Task: estimate the HSE06 ΔSCF on r2SCAN+rVV10 geometries result for a C atom (in a molecule with no bond to the surface; bonded to 2 C and 2 Co) of intact adsorbed dicobalt hexacarbonyl tert-butylacetylene on amorphous SiO2 with 4.1 OH per nm² (coverage 0.69 per nm²) (remark: not checked against measurements; one small patch, and a learned potential made the glass; the surface is metastable, as it has a lower form).
Answer: core-level C 1s binding-energy shift (relative to C bonded to 2 C and 2 Co in gaseous CCTBA) -0.61 eV

Task: estimate the PBE0-D3(BJ)/SMD//B3LYP-D4 with no outer waters result for the aqueous conversion of [TeO(C6H4O2)(OH)3]⁻ (octahedral, singlet, ligand bound by 2 phenolic O) to [TeO(C6H5O2)(OH)4]⁻ (octahedral, singlet, ligand bound by 1 phenolic O, protonated at phenolic O) (balanced by liquid water; ligand, in any protonation state: catecholate) (remark: not checked against measurements).
Answer: ΔG° at 25 °C 24.6 kJ mol⁻¹